Computed values

ordered Hf0.5Ti0.5Ru(110) [P4/mmm, No. 123] | r2SCAN | surface energy 2.60 J/m²
AuCd-type IrMo | LDA | net magnetic moment 0.00 μB per atom
La2N3W [Immm, No. 71] | r2SCAN, harmonic | lowest optical phonon at Γ (negative if imaginary) by r2SCAN 108 cm⁻¹ | highest phonon at Γ without the LO shift by r2SCAN 626 cm⁻¹ | lowest phonon among the waves that double the cell (negative if imaginary) by r2SCAN 19 cm⁻¹ | most imaginary phonon (negative, or 0 if there is none) by r2SCAN 0 cm⁻¹ | top of the phonon spectrum by r2SCAN 779 cm⁻¹ | mean phonon frequency by r2SCAN 275 cm⁻¹
C2MgN2S2 [C2/c, No. 15] | HSE06 | computed band gap 4.21 eV
Ba3Bi2S4Te2 [R-3m, No. 166] | HSE06 | computed band gap 1.12 eV
realgar (As4S4) [P21/c, No. 14], Al_{i} | the study of a defect (r2SCAN+rVV10, against HSE06's band edges) | defect's formation energy in mid-gap, under the growth that favours it 3.19 eV | interstitial's formation energy in mid-gap, from its element 0.53 eV
LuO9Ta3 [P21/m, No. 11] | r2SCAN | density 9.04 g/cm³ | energy above competing phases 3 meV/atom | cohesive energy 7.38 eV/atom
cubic perovskite GeO3Sr(110) | r2SCAN | surface energy 1.28 J/m²
ThMg2Si2 [P4/mmm] | r2SCAN | energy of the cheapest swap of two unlike atoms 2.79 eV
ordered In0.5Ga0.5O [R-3m, No. 166] | r2SCAN | density 7.10 g/cm³ | energy above competing phases 46 meV/atom | cohesive energy 4.34 eV/atom | states at Fermi level 0.02 per eV per atom
Hf2NTi(10-10) [P63/mmc, No. 194] | the study of adsorption in HSE06 (starting from r2SCAN's structures) | adsorption energy of O by HSE06 -3.603 eV
C32LiSi31V64 [P-6m2, No. 187] | r2SCAN | density 5.25 g/cm³ | energy above competing phases 44 meV/atom | cohesive energy 5.97 eV/atom | states at Fermi level 0.48 per eV per atom
Hf2Ta2Rh [I4/mmm], (001) surface | r2SCAN | surface energy 2.02 J/m²
Fe6Sn6Zr [P6/mmm, No. 191] | r2SCAN | volume 17.1 Å³ per atom
SmTe3 [Cmcm, No. 63] | r2SCAN+D4 | bulk modulus 43 GPa
SrIn2S4 [Pnma], (011) surface | r2SCAN+rVV10 | surface energy 0.80 J/m²
C3In2N6 [R-3c, No. 167] | DD-RSH-CAM with spin-orbit coupling | computed band gap 4.71 eV
ordered Ga0.75Al0.25P [I-42m, No. 121], carriers: electrons | a thermal average over PBEsol's bands (fitted to HSE06's) | electrons' conductivity mass on HSE06's bands 0.401 mₑ
MgTe3Zn2 [Cc, No. 9] | derived from HSE06, and from the study of doping limits (r2SCAN, against HSE06's band edges) | span between the two doping limits 2.37 eV
AlMnSi [I4mm, No. 107] | r2SCAN | shear modulus 154 GPa | Young's modulus 363 GPa
Na15CuPt8H16F64 [C2] | HSE06 | computed band gap 1.86 eV
orthorhombic Ge5Y3 | r2SCAN (remark: with most of the surface rearranged) | elongation of the equilibrium shape 1.03 | flatness of the equilibrium shape 1.02 | share of the equilibrium shape on its main form of face 28 % | mean surface energy of the equilibrium shape 0.877 J/m² | formation energy of a 5 nm particle -0.624 eV per atom | sphericity of the equilibrium shape 0.94
Fe3Si2Tm(20-21) [P6/mmm, No. 191] | r2SCAN | work function 3.90 eV
Fe3Ge [Pm-3m] | r2SCAN | formation energy -0.08 eV per atom
Pt6Si5(103) [P21/m, No. 11] | RPBE | surface energy 1.20 J/m²
MgMo2O4 [Pnma], (100) surface, on: anion | r2SCAN+U | adsorption energy of H on an anion -0.34 eV
Sc3Ge4 [Cmcm], interstitial Ne | r2SCAN | binding energy of one added Ne atom -3.40 eV | volume that one added Ne atom takes up 17.3 Å³ | change of the cell's net moment with one Ne atom added 0.00 μB
AgAs2In3Se2 [P-4m2, No. 115], V_{Ag}⁰ | r2SCAN+rVV10 | change of the net moment by a vacancy 0.00 μB
Fe3Mg4O48P16Sn [P-1, No. 2] | r2SCAN+U | density 3.06 g/cm³ | energy above competing phases 24 meV/atom
HfReW(301) [Imma, No. 74] | r2SCAN | surface energy 3.32 J/m²
Bi3Sc4Te(201) [Cmmm, No. 65] | r2SCAN | work function 3.76 eV
NiRh3(10-10) [P63/mmc, No. 194] | r2SCAN | surface energy 2.19 J/m²